Calculated properties

Compound	Method	Calculated energy band gap [eV]
orthorhombic CsPbBr3	WC	2.75